{"compound": "In4ScCa3", "space_group": "P4/mmm, no. 123", "method": "DFT (r2SCAN)", "C11 [GPa]": 60.1, "C12 [GPa]": 34.9, "C13 [GPa]": 37.8, "C33 [GPa]": 55.6, "C44 [GPa]": 44.2, "C66 [GPa]": 44.4}
{"compound": "WTa4", "space_group": "I4/m, no. 87", "method": "DFT (r2SCAN)", "C16 [GPa]": 11.3}
{"compound": "Ag2PtF6", "space_group": "R-3", "method": "r2SCAN+rVV10", "C11 [GPa]": 71.7, "C12 [GPa]": 53.4, "C13 [GPa]": 39.0, "C33 [GPa]": 36.9, "C44 [GPa]": 13.5, "C14 [GPa]": 4.5}
{"compound": "SnSc4N3", "space_group": "P6_3/mmc, no. 194", "method": "DFT (r2SCAN)", "C11 [GPa]": 314, "C12 [GPa]": 82.9, "C13 [GPa]": 67.1, "C33 [GPa]": 296, "C44 [GPa]": 99.9}
{"compound": "Mn2Sc2Ge2C", "space_group": "C2/m, no. 12", "method": "DFT (r2SCAN)", "C44 [GPa]": 87.2, "C55 [GPa]": 69.4, "C66 [GPa]": 59.2, "C15 [GPa]": 11.6, "C25 [GPa]": 4.0, "C35 [GPa]": -1.4}
{"compound": "IrRhNb2Ge2", "space_group": "Pm, no. 6", "method": "DFT (r2SCAN)", "C44 [GPa]": 72.3, "C55 [GPa]": 72.4, "C66 [GPa]": 85.1, "C15 [GPa]": -18.0, "C25 [GPa]": 18.1, "C35 [GPa]": 0.0}
{"compound": "In3Pt2Sc3", "space_group": "P-62m, no. 189", "method": "DFT (r2SCAN)", "C11 [GPa]": 174, "C12 [GPa]": 81.5, "C13 [GPa]": 75.4, "C33 [GPa]": 125, "C44 [GPa]": 57.0}
{"compound": "Y3Te2Se", "space_group": "C2/m, no. 12", "method": "r2SCAN+rVV10", "C46 [GPa]": 28.6}
{"compound": "BaYCuTe2Se", "space_group": "Cmcm", "method": "r2SCAN+rVV10", "C11 [GPa]": 89.0, "C12 [GPa]": 33.1, "C13 [GPa]": 21.4, "C22 [GPa]": 70.2, "C23 [GPa]": 31.7, "C33 [GPa]": 104}
{"compound": "In5NiCa", "space_group": "P4/mmm, no. 123", "method": "DFT (r2SCAN)", "C11 [GPa]": 107, "C12 [GPa]": 34.2, "C13 [GPa]": 36.0, "C33 [GPa]": 97.6, "C44 [GPa]": 20.0, "C66 [GPa]": 34.8}
{"compound": "Bi3In4Mg2", "space_group": "P-1, no. 2", "method": "r2SCAN+rVV10", "C24 [GPa]": -2.3, "C25 [GPa]": 1.8, "C26 [GPa]": 8.0, "C34 [GPa]": -4.7, "C35 [GPa]": 5.4, "C36 [GPa]": 5.0}
{"compound": "monoclinic GaTe", "space_group": "C2/m, no. 12", "method": "r2SCAN+rVV10", "C44 [GPa]": 13.1, "C55 [GPa]": 12.2, "C66 [GPa]": 18.8, "C15 [GPa]": 6.5, "C25 [GPa]": 5.7, "C35 [GPa]": 10.2}
{"compound": "wöhlerite (NbZrCa4Na2Si4O17F)", "method": "DFT (r2SCAN)", "C44 [GPa]": 66.5, "C55 [GPa]": 69.8, "C66 [GPa]": 47.5, "C15 [GPa]": -7.1, "C25 [GPa]": 2.9, "C35 [GPa]": -6.0}
{"compound": "C2H5N4O3PZn", "space_group": "P2_1/c, no. 14", "method": "r2SCAN+rVV10", "C46 [GPa]": 6.6}
{"compound": "C12H12ClNO3", "space_group": "P-1, no. 2", "method": "r2SCAN+rVV10", "C11 [GPa]": 25.3, "C12 [GPa]": 6.5, "C13 [GPa]": 12.0, "C22 [GPa]": 16.8, "C23 [GPa]": 7.3, "C33 [GPa]": 49.5}
{"compound": "LaZnF5", "space_group": "C2/c", "method": "DFT (r2SCAN)", "C44 [GPa]": 26.9, "C55 [GPa]": 49.6, "C66 [GPa]": 13.8, "C15 [GPa]": 50.1, "C25 [GPa]": -19.4, "C35 [GPa]": -16.3}
{"compound": "Mn2CaO6", "space_group": "C2/m, no. 12", "method": "r2SCAN+U", "C46 [GPa]": 15.6}
{"compound": "SnCuSbS4", "space_group": "Imma, no. 74", "method": "DFT (r2SCAN)", "C44 [GPa]": 31.4, "C55 [GPa]": 29.5, "C66 [GPa]": 21.4}
{"compound": "Al2SrBa2Ge2", "space_group": "Immm, no. 71", "method": "DFT (r2SCAN)", "C44 [GPa]": 18.9, "C55 [GPa]": 15.6, "C66 [GPa]": 32.5}
{"compound": "Sr4SnN4", "space_group": "P-1", "method": "DFT (r2SCAN)", "C11 [GPa]": 131, "C12 [GPa]": 54.1, "C13 [GPa]": 45.2, "C22 [GPa]": 131, "C23 [GPa]": 56.0, "C33 [GPa]": 106}
{"compound": "Ag2VO2(AsO4)", "space_group": "P-1", "method": "DFT (r2SCAN)", "C11 [GPa]": 183, "C12 [GPa]": 63.3, "C13 [GPa]": 42.4, "C22 [GPa]": 108, "C23 [GPa]": 39.5, "C33 [GPa]": 77.8}
{"compound": "Ti5VMn6", "space_group": "Immm", "method": "DFT (r2SCAN)", "C11 [GPa]": 146, "C12 [GPa]": 22.7, "C13 [GPa]": 40.6, "C22 [GPa]": 148, "C23 [GPa]": 15.9, "C33 [GPa]": 152}
{"compound": "Cr5KSe8", "space_group": "C2/m, no. 12", "method": "DFT (r2SCAN)", "C44 [GPa]": 30.7, "C55 [GPa]": 26.2, "C66 [GPa]": 33.2, "C15 [GPa]": 5.1, "C25 [GPa]": 4.9, "C35 [GPa]": 11.2}
{"compound": "SnCu2SeS2", "space_group": "Cmc2_1, no. 36", "method": "DFT (r2SCAN)", "C11 [GPa]": 108, "C12 [GPa]": 50.7, "C13 [GPa]": 41.6, "C22 [GPa]": 108, "C23 [GPa]": 44.6, "C33 [GPa]": 134}